Calculated properties

Co2(SeO3)F2 [No. 62]
functional: r²SCAN+U shifted to the HSE06 gap
refractive index at long wavelengths: 1.80
electronic permittivity: 3.25
refractive index at 589 nm: 1.83
birefringence at long wavelengths: 0.111
birefringence at 589 nm: 0.120
Abbe number: 40

Y2Mg3Zn2 [No. 12]
functional: r2SCAN
interband ε2 (0.5 eV): 129
interband ε2 (0.75 eV): 61
interband ε2 (1 eV): 34
interband ε2 (1.25 eV): 19
interband ε2 (1.5 eV): 14
interband ε2 (2 eV): 12

AuInBi [C2/m]
functional: r²SCAN+rVV10
interband ε2 (0.5 eV): 97
interband ε2 (0.75 eV): 74
interband ε2 (1 eV): 51
interband ε2 (1.25 eV): 38
interband ε2 (1.5 eV): 39
interband ε2 (2 eV): 22

CuSbS2 [No. 15]
functional: r2SCAN
nearest neighbours (Cu–S): 2.19 Å
nearest neighbours (Sb–S): 2.47 Å